Ba₄MgTe₅ (space group I4/mmm, #139) by DFT (PBEsol) => lowest Γ-point phonon frequency excluding acoustic modes (imaginary reported as negative) -121.8 cm⁻¹
Y₅B (space group R-3m, #166) by PET-OMat-S (machine-learned potential) => lowest Γ-point phonon frequency excluding acoustic modes (imaginary reported as negative) 30.80 cm⁻¹
Li3N (space group Pm-3m), -1.5% uniaxial strain along [001] by DFT (PBEsol) => lowest Γ-point phonon frequency excluding acoustic modes (imaginary reported as negative) 247.6 cm⁻¹
chalcopyrite ZnSnAs₂ (space group I-42d, #122) by DFT (PBEsol) => lowest Γ-point phonon frequency excluding acoustic modes (imaginary reported as negative) 59.14 cm⁻¹
TiZrMo₂Si₂ (space group I4mm, #107), in the TiZrTa₂Si₂ lattice by MACE-MPA-0 (machine-learned potential) => lowest Γ-point phonon frequency excluding acoustic modes (imaginary reported as negative) 76.35 cm⁻¹
VCu₃ (space group Pm-3m, #221) by SevenNet-0 (machine-learned potential) => lowest Γ-point phonon frequency excluding acoustic modes (imaginary reported as negative) 177.1 cm⁻¹
Hf₃NbBi₂P₂ (space group P3m1, #156), in the Hf₃ZrBi₂P₂ lattice by PET-OMAD-S (machine-learned potential) => lowest Γ-point phonon frequency excluding acoustic modes (imaginary reported as negative) 64.46 cm⁻¹
Al₂BP₂As (space group P3m1, #156) by DFT (PBEsol) => lowest Γ-point phonon frequency excluding acoustic modes (imaginary reported as negative) 86.88 cm⁻¹
NbW4 (space group I4/m) by DFT (r2SCAN) => lowest Γ-point phonon frequency excluding acoustic modes (imaginary reported as negative) 144.3 cm⁻¹
pyrite PdSe₂, at 8 gigapascals by PET-OMAD-S (machine-learned potential) => lowest Γ-point phonon frequency excluding acoustic modes (imaginary reported as negative) 51.31 cm⁻¹
Sn₂SSeTe₂ (space group P3m1, #156), (0001) biaxial strain, ε = -2% by r2SCAN+D3(BJ) => lowest Γ-point phonon frequency excluding acoustic modes (imaginary reported as negative) 22.33 cm⁻¹
Pd2In3 (space group P-3m1), -1% uniaxial strain along [11-20] by hybrid DFT (HSE06) => lowest Γ-point phonon frequency excluding acoustic modes (imaginary reported as negative) 88.68 cm⁻¹
ε-Ag3Sn (space group Pmmn), -2% biaxial strain in the (001) plane by DFT (PBEsol) => lowest Γ-point phonon frequency excluding acoustic modes (imaginary reported as negative) 55.70 cm⁻¹
Cs₂LiAuF₆ (space group I4/mmm, #139) by DFT (r2SCAN) => lowest Γ-point phonon frequency excluding acoustic modes (imaginary reported as negative) 56.92 cm⁻¹, average electronic part of the relative permittivity 2.571, zero-frequency electronic refractive index (directional average) 1.603, birefringence Δn (ne − no) -0.112
MgCdPb2P4 (space group I-4) by DFT (r2SCAN) => lowest Γ-point phonon frequency excluding acoustic modes (imaginary reported as negative) 55.78 cm⁻¹, average κL at 300 K 12.12 W/(m·K), lattice thermal conductivity perpendicular to the c axis at 300 K 12.04 W/(m·K), c-axis phonon thermal conductivity κph at T = 300 K 12.28 W/(m·K), directionally averaged lattice thermal conductivity at 300 K without isotope scattering 12.34 W/(m·K)
MgLu₂SiO₆ (space group I4/m, #87) by SevenNet-0 (machine-learned potential) => lowest Γ-point phonon frequency excluding acoustic modes (imaginary reported as negative) -202.0 cm⁻¹
MgCdS₂ (space group R3m, #160), at 6 gigapascals by DFT (r2SCAN) => lowest Γ-point phonon frequency excluding acoustic modes (imaginary reported as negative) 51.83 cm⁻¹, average κL at 300 K 6.803 W/(m·K), lattice thermal conductivity perpendicular to the c axis at 300 K 7.741 W/(m·K), c-axis phonon thermal conductivity κph at T = 300 K 4.927 W/(m·K), directionally averaged lattice thermal conductivity at 300 K without isotope scattering 6.925 W/(m·K)
ZrNi2P2 (space group I4/mmm), -1% biaxial strain in the (100) plane by DFT (r2SCAN) => lowest Γ-point phonon frequency excluding acoustic modes (imaginary reported as negative) 151.8 cm⁻¹
Au2CaSiS4 (space group Pmn21) by DFT (PBEsol) => lowest Γ-point phonon frequency excluding acoustic modes (imaginary reported as negative) 15.67 cm⁻¹, average electronic part of the relative permittivity 7.465, zero-frequency electronic refractive index (directional average) 2.732
Mo₃S₃Se₂Te (space group P3m1, #156) by rVV10 => lowest Γ-point phonon frequency excluding acoustic modes (imaginary reported as negative) 20.10 cm⁻¹
MoTlOCl4 (space group C2), -1.5% biaxial strain in the (100) plane by r2SCAN+rVV10 => lowest Γ-point phonon frequency excluding acoustic modes (imaginary reported as negative) 39.19 cm⁻¹
CaMn2P2 (space group P-3m1), +1.5% uniaxial strain along [0001] by SevenNet-l3i5 (machine-learned potential) => lowest Γ-point phonon frequency excluding acoustic modes (imaginary reported as negative) 136.5 cm⁻¹
FrAgCuPo₂ (space group I-4m2, #119) by PET-MAD-S 1.6 (machine-learned potential) (remark: doubtful: it relaxed to a cell whose proportions differ from the given one's by over 8%) => lowest Γ-point phonon frequency excluding acoustic modes (imaginary reported as negative) 42.40 cm⁻¹
GaBiS4 (space group Cmmm) by HISS (remark: doubtful: it relaxed to a cell whose proportions differ from the given one's by over 8%) => lowest Γ-point phonon frequency excluding acoustic modes (imaginary reported as negative) -113.3 cm⁻¹